Zn₃Ta₂O₈ (space group C2/c, No. 15) was studied in DFT-r2SCAN, where its Eb (hydrogenic donor) equals 88.4 meV, its effective donor Bohr radius aD equals 5.94 Å and its static dielectric constant for point-charge screening equals 13.6.
Within DFT-r2SCAN, Ti₃Mo₃B₄ (space group Amm2, No. 38) is found to have a B0 of 253 GPa.